## intermediate in the aqueous cleavage of the Zn-O bond of Zn(OH)(H2O)2-OZn(OH)(H2O)2 (a cluster model of an oxide of In, Ga, Zn or Sn, such as IGZO or ITO) by H2O2 (keeping its O-O bond), 3 further explicit waters, etchant at 1 mol/L, a path on which the metal first binds the new group; at this point: with the bond whole and a new group other than water on the metal
ωB97M-V/SMD//B3LYP-D4 results
Wiberg bond index of the Zn–O bond to the leaving group: 0.15
intrinsic atomic orbital partial charge on the central zinc atom: 1.53 e
q_IAO(leaving O): -1.11 e

## reaction of [Ti(OH)4(H2O)2] with HSO4⁻ and H⁺ in water to give [TiO(SO4)(H2O)4] and H2O, ligand, in any protonation state: sulfate
PBE0-D3(BJ)/SMD//B3LYP-D4 with 12 explicit outer waters results
remark: not checked against measurements, and ωB97M-V/SMD's mean absolute error on binding constants is 1.8 log units
log10 equilibrium constant (25 °C): 9.9

## amorphous In-Ga-Zn oxide (In:Ga:Zn = 5:1:6), In atom (bonded to 7 O at 2.13 to 2.56 Å), defect-free, quenched sample 1
r2SCAN meta-GGA results
remark: such values missed their lab check, which had only other elements; a learned potential made the glass
nuclear quadrupole interaction constant C_Q(¹¹⁵In): 241 MHz
asymmetry η_Q of the quadrupole coupling tensor: 0.25

## corundum (aluminum(III) oxide), C_Al-V_Al, charge +1, spin 3/2, about C1 symmetry, nucleus: O with 4 Al at 1.87 to 2.01 Å, 6.79 Å from the atom with the most spin
HSE06 hybrid DFT results
remark: a state with opposed spins is lower; the ground state is unsure
¹⁷O isotropic hyperfine coupling constant: -8.77 MHz
electron–nuclear dipolar coupling constant T for ¹⁷O (A∥ = A_iso + 2T): -7.64 MHz
eQV_zz/h at the ¹⁷O nucleus: 3.20 MHz
asymmetry of the EFG tensor: 0.62
Voronoi spin population of the atom: 0.130 electrons
site-projected net spin of s character (PAW sphere): 0.004 electrons